Crystal & System & Method & Distance from Hf to its nearest bonded N neighbour [angstrom] & Largest bonded Hf–N distance [angstrom] & Hf–F bond length to the surface [angstrom] & Height above the topmost non-hydrogen atom of the adsorbate-free surface [angstrom] \\
\hline
α-cristobalite SiO2(101) with 4.9 F per nm² & Hf atom (bonded to 4 N, and to F of the surface) of intact adsorbed Hf(NEtMe)4, coverage 0.61 per nm² & r2SCAN+rVV10 & 2.00 & 2.30 & 2.26 & 2.0 \\